Simulation summary

Calculations on the (110) surface of NiAu4Cu5 (P4/mmm) (6.2 Å film) with GGA-PBEsol yield a computed band gap of 0.00 eV.
With optPBE-vdW, we obtain for a (0001) thin film of Fe7Ni2 (≈7-Å-thick layer, film plane {111} in the underlying cubic frame, outermost Fe exchanged for Ru) a density of states within about 0.2 eV of the Fermi level of 1.843 states/eV per atom, a spin polarisation near the Fermi level of -3.05 % and a largest spin moment on one atom of 2.588 μB.
With GGA-PBEsol, we obtain for a Mo atom occupying a vanadium lattice site (Mo_V) in Ti7V3Si6 (P-62m) (substitution level 1/6) a density of states within about 0.4 eV of the Fermi level of 0.857 states/eV per atom, a spin polarisation near the Fermi level of 3.14 % and a largest spin moment on one atom of 0.418 μB.
With SCAN+rVV10, we obtain for a two-dimensional (2D) nanosheet of Sn2ZrF8 (C2/m) (1 monolayer) a computed band gap of 4.92 eV.
With GGA-PBEsol, we obtain for a Ta atom occupying a W lattice site (TaW) in WFe2Ni (I-4m2) (substitution level 1/8) a density of states within about 0.4 eV of the Fermi level of 0.939 states/eV per atom, a spin polarisation near the Fermi level of -12.34 %, a net spin moment of the cell of 21.36 μB and a largest spin moment on one atom of 1.782 μB.
Calculations on Sr2ZnPAs (Cmc21) with PET-OMat-S (machine-learned potential) yield a bulk modulus of 44 GPa.
Calculations on a K2CdGeSe4(100) slab (I-4) (slab thickness = 3.8 Å) with HSE yield a mean distance to the nearest neighbour of 2.675 Å, a distance between the film's outermost nuclei of 2.164 Å and a shortest distance between two atoms of 2.412 Å.
Calculations on MgAs3P (Pc) with HSE yield a volume of 22.4 Å³ per atom.
Calculations on the neutral Hf vacancy (VHf) (site 1 of 6) in Hf6TiC5N2 (Cm) (supercell size: 42 atoms) with r²SCAN+rVV10 (remark: doubtful: the average over energy may be far from the value at the Fermi level itself, and can even change the other way) yield a density of states within about 0.4 eV of the Fermi level of 0.123 states/eV per atom.
With GGA-PBEsol, we obtain for a Ni6Ge2Si(10-10) slab (P-62m) (slab thickness = 11.1 Å) a mean distance to the nearest neighbour of 2.322 Å, a distance between the film's outermost nuclei of 9.411 Å and a shortest distance between two atoms of 2.263 Å.
With PET-MAD-S 1.6 (machine-learned potential), we obtain for Ti6CuAlGa (P-6) a bulk modulus of 113 GPa.
With HISS, we obtain for HfNbNiSi2 (C2/m) a density of states within about 0.4 eV of the Fermi level of 0.335 states/eV per atom.